{"formula": "RbHgClF2", "sg": "P4/mmm", "xc": "HSE06 hybrid DFT", "theoretical least direct gap [eV]": 3.71, "theoretical band gap with spin-orbit coupling [eV]": 1.60, "theoretical least direct gap with spin-orbit coupling [eV]": 3.67}
{"formula": "Lu₂NCl₃", "sg": "C2/m, no. 12", "xc": "r2SCAN+rVV10", "theoretical least direct gap [eV]": 2.98}
{"formula": "Sb₂OSe₂", "sg": "C2/m, no. 12", "xc": "HSE06 hybrid DFT", "theoretical least direct gap [eV]": 1.53, "theoretical band gap with spin-orbit coupling [eV]": 1.36, "theoretical least direct gap with spin-orbit coupling [eV]": 1.46}
{"formula": "SnK₂Sb₂Se₆", "sg": "P-3, no. 147", "xc": "HSE06 hybrid DFT", "theoretical least direct gap [eV]": 1.66, "theoretical band gap with spin-orbit coupling [eV]": 1.22, "theoretical least direct gap with spin-orbit coupling [eV]": 1.64}
{"formula": "Dy(IO₃)₃·2H₂O", "sg": "P-1, no. 2", "xc": "r2SCAN+rVV10", "remark": "4f levels left out", "theoretical least direct gap [eV]": 4.12, "theoretical band gap with spin-orbit coupling [eV]": 4.08, "theoretical least direct gap with spin-orbit coupling [eV]": 4.08}
{"formula": "IrK₂Cl₆", "sg": "Fm-3m, no. 225", "xc": "HSE06 hybrid DFT", "theoretical least direct gap [eV]": 1.38}
{"formula": "CeBr₄", "sg": "C2/m, no. 12", "xc": "r2SCAN+rVV10", "theoretical least direct gap [eV]": 1.10}
{"formula": "C₁₆H₂₄CdN₈O₈", "sg": "P-1, no. 2", "xc": "r2SCAN+rVV10", "theoretical least direct gap [eV]": 3.31}
{"formula": "PuBaCsCl₆", "sg": "P-31c, no. 163", "xc": "HSE06 hybrid DFT", "theoretical least direct gap [eV]": 3.73}
{"formula": "KBiGeS3", "sg": "P21/m", "xc": "HSE06 hybrid DFT", "theoretical least direct gap [eV]": 1.78, "theoretical band gap with spin-orbit coupling [eV]": 1.26, "theoretical least direct gap with spin-orbit coupling [eV]": 1.51}
{"formula": "InCs₃P₂", "sg": "P-1, no. 2", "xc": "HSE06 hybrid DFT", "theoretical least direct gap [eV]": 1.39, "theoretical band gap with spin-orbit coupling [eV]": 1.39}
{"formula": "C₁₄H₁₅N₃OS₂", "sg": "P-1, no. 2", "xc": "HSE06 hybrid DFT", "theoretical least direct gap [eV]": 3.74, "theoretical band gap with spin-orbit coupling [eV]": 3.74}
{"formula": "VPtS₄", "sg": "P1, no. 1", "xc": "HSE06 hybrid DFT", "theoretical least direct gap [eV]": 1.16, "theoretical band gap with spin-orbit coupling [eV]": 1.12}
{"formula": "TaNa₅S₄Cl₂", "sg": "Amm2, no. 38", "xc": "HSE06 hybrid DFT", "theoretical least direct gap [eV]": 3.67, "theoretical band gap with spin-orbit coupling [eV]": 3.63, "theoretical least direct gap with spin-orbit coupling [eV]": 3.66}
{"formula": "Pb₂LiBrCl₄", "sg": "C2/m, no. 12", "xc": "HSE06 hybrid DFT", "theoretical least direct gap [eV]": 4.14, "theoretical band gap with spin-orbit coupling [eV]": 3.34, "theoretical least direct gap with spin-orbit coupling [eV]": 3.40}
{"formula": "ZrCoRuAl", "sg": "F-43m", "xc": "HSE06 hybrid DFT", "theoretical least direct gap [eV]": 0.90}
{"formula": "Pd₂GeO₆", "sg": "C2/m, no. 12", "xc": "HSE06 hybrid DFT", "theoretical least direct gap [eV]": 3.20, "theoretical band gap with spin-orbit coupling [eV]": 2.85}
{"formula": "starovaite (V₃Cu₅KO₁₃)", "xc": "HSE06 hybrid DFT", "theoretical least direct gap [eV]": 3.27}
{"formula": "AmCoO₃", "sg": "C2/m, no. 12", "xc": "HSE06 hybrid DFT", "theoretical least direct gap [eV]": 2.57}
{"formula": "NaVN2", "sg": "I-42d", "xc": "HSE06 hybrid DFT", "theoretical least direct gap [eV]": 2.55, "theoretical band gap with spin-orbit coupling [eV]": 2.43}
{"formula": "C₁₃H₁₀N₄O", "sg": "P-1, no. 2", "xc": "HSE06 hybrid DFT", "theoretical least direct gap [eV]": 4.10, "theoretical band gap with spin-orbit coupling [eV]": 4.03}
{"formula": "AlCaNaSi₂O₇", "sg": "Cmm2, no. 35", "xc": "HSE06 hybrid DFT", "theoretical least direct gap [eV]": 6.77, "theoretical band gap with spin-orbit coupling [eV]": 6.46}
{"formula": "BiNbF10", "sg": "P-1", "xc": "r2SCAN+rVV10", "theoretical least direct gap [eV]": 3.49, "theoretical band gap with spin-orbit coupling [eV]": 3.53}
{"formula": "RbNa2NiO2", "sg": "I4/mmm", "xc": "HSE06 hybrid DFT", "theoretical least direct gap [eV]": 3.02}
{"formula": "ReP₄", "sg": "Pbca, no. 61", "xc": "HSE06 hybrid DFT", "theoretical least direct gap [eV]": 1.49, "theoretical band gap with spin-orbit coupling [eV]": 1.39, "theoretical least direct gap with spin-orbit coupling [eV]": 1.43}
{"formula": "Ga₃In₂P₃S₃", "sg": "Pmm2, no. 25", "xc": "HSE06 hybrid DFT", "theoretical least direct gap [eV]": 2.16, "theoretical band gap with spin-orbit coupling [eV]": 2.16}
{"formula": "NaYPuBr6", "sg": "P-31c", "xc": "HSE06 hybrid DFT", "theoretical least direct gap [eV]": 1.46}
{"formula": "Ag₃Cs₃Sb₂", "sg": "R-3m, no. 166", "xc": "HSE06 hybrid DFT", "theoretical least direct gap [eV]": 1.97, "theoretical band gap with spin-orbit coupling [eV]": 1.74, "theoretical least direct gap with spin-orbit coupling [eV]": 1.96}
{"formula": "K2DyHoO4", "sg": "P2/m", "xc": "HSE06 hybrid DFT", "remark": "4f levels left out", "theoretical least direct gap [eV]": 5.55}
{"formula": "CaCrO₄·H₂O", "sg": "Pbca, no. 61", "xc": "r2SCAN meta-GGA", "theoretical least direct gap [eV]": 3.19}
{"formula": "Mg₂CaTeO₆", "sg": "R3, no. 146", "xc": "HSE06 hybrid DFT", "theoretical least direct gap [eV]": 5.27, "theoretical band gap with spin-orbit coupling [eV]": 5.00, "theoretical least direct gap with spin-orbit coupling [eV]": 5.26}
{"formula": "C₁₄H₁₀Cl₂N₂", "sg": "P2₁/c, no. 14", "xc": "HSE06 hybrid DFT", "theoretical least direct gap [eV]": 3.14, "theoretical band gap with spin-orbit coupling [eV]": 2.92}